With r2SCAN, we obtain for the Fe6TaHf (10-10) surface (P-6m2, no. 187) a surface energy of 2.5 J/m2.
Calculations on the (011) surface of AgAlO2 (Pna21) with r2SCAN yield a surface energy of 1.3 J/m2.
Calculations on the (001) surface of SrO2 (P1) with r2SCAN yield a surface energy of 0.4 J/m2.
With r2SCAN, we obtain for the RhZn2O4 (101) surface (Imma, no. 74) a surface energy of 1.1 J/m2.
With r2SCAN, we obtain for the (101) surface of allabogdanite (Fe2P) (Pnma) a surface energy of 1.8 J/m2.
Calculations on the (10-10) surface of Ta9Ir2Cu (P-3c1) with r2SCAN yield a surface energy of 2.9 J/m2.
Calculations on the RuTi2Sr2N5 (010) surface (Immm, no. 71) with r2SCAN yield a surface energy of 1.4 J/m2.
With r2SCAN+U, we obtain for the Fe2AgOF5 (001) surface (Pmma, no. 51) a surface energy of 0.6 J/m2.
With r2SCAN, we obtain for the VNbAsP (001) surface (P2_1/m, no. 11) a surface energy of 1.3 J/m2.
With r2SCAN, we obtain for the ClF5 (010) surface (Pnma, no. 62) a surface energy of 0.0 J/m2.
Calculations on the (110) surface of Ca5Fe6O14 (Cm) with r2SCAN (remark: may be polar) yield a surface energy of 1.0 J/m2.
Calculations on the MgLa2SiO6 (01-15) surface (R-3, no. 148) with r2SCAN yield a surface energy of 1.5 J/m2.
With r2SCAN, we obtain for the Ni6Si2B (11-21) surface (P-62m, no. 189) (spin-paired calculation) a surface energy of 2.1 J/m2.
With r2SCAN, we obtain for the Al6MgAs4Te4 (331) surface (F-43m, no. 216) (remark: may be polar) a surface energy of 0.7 J/m2.
With r2SCAN+rVV10, we obtain for the Bi2Sb2Te3 (10-14) surface (R-3m, no. 166) a surface energy of 0.5 J/m2.
With r2SCAN, we obtain for the (0001) surface of Cr2Se3 (P-31c) a surface energy of 0.6 J/m2.